Formula, Space group, Case, Method, Volume calculated with the RPBE functional [A^3/atom], Energy of formation E_f at the RPBE level [eV atom⁻¹], Highest RPBE on-site magnetic moment [Bohr magnetons]
UB6, "Pm-3m, cubic", compare: mixture, RPBE, 9.81, -0.302, 2.29